First-principles data

At the GGA-PBEsol level, ScYN2 (space group P4/mmm, no. 123) (remark: doubtful: it includes the strain energy of another functional's geometry) shows an energy relative to the composition-weighted average of ScN and YN in their Fm-3m forms of 92.59 meV per atom.